DFT results

CdHgSTe [P3m1], -1.5% biaxial strain in the (0001) plane, other dimensions held by GGA-PBEsol -> total energy per atom referenced to zero strain 4.918 meV/atom, average in-plane stress (tensile positive) -1.692 GPa